First-principles data

Within r2SCAN, the (332) surface of NiNbO4 [I41md] (remark: may be polar) is found to have a surface formation energy of 1.38 J/m2. Within r²SCAN+rVV10, Ba2Si3O8 [P21/c] is found to have a magnetic moment of 0.00 Bohr magnetons per atom. Within r2SCAN, ordered Mg₀.₂₅Cd₀.₂₅Zn₀.₅Se [I-42m] is found to have a largest principal value of the r2SCAN BTE lattice thermal conductivity tensor at 300 K of 7.62 W/(m K) and a r2SCAN isotope effect P = (κ_pure − κ_nat)/κ_nat on the lattice thermal conductivity at 300 K of 3.4 %. NaMgSb [P4/nmm] was studied in r2SCAN, where its BTE-calculated LTC along the a axis at 300 K using r2SCAN equals 2.82 W/(m K), its κ_lat,b (300 K, BTE, r2SCAN) equals 2.82 W/(m K), its κ_L along c at 300 K (r2SCAN-BTE) equals 1.66 W/(m K), its thermal-conductivity-weighted median phonon mean free path at 300 K from r2SCAN BTE calculations equals 18.3 nm, its average LTC at 300 K excluding isotope scattering, from r2SCAN Boltzmann transport calculations equals 2.50 W/(m K) and its 4ph share of heat-carrying phonon scattering at T = 300 K in r2SCAN equals 17.7 %. Within r²SCAN+rVV10, a (100)-oriented BeZn₃Te₄ surface [P-43m] is found to have a surface formation energy of 0.63 J/m2. Within r2SCAN, AlScZn₃O₆ [R3m] is found to have a ΔH_f of -2.51 eV per atom. Within r2SCAN, double perovskite strontium copper tellurate (bands: r2scan) is found to have a frontier d-electron bandwidth W of 0.67 eV, a maximum hopping amplitude t_max of the frontier d bands of 0.064 eV and an energy spread of the frontier d-orbital levels of 0.00 eV. a (110)-oriented D022 titanium trialuminide surface [I4/mmm] was studied in r2SCAN, where its surface formation energy equals 1.88 J/m2.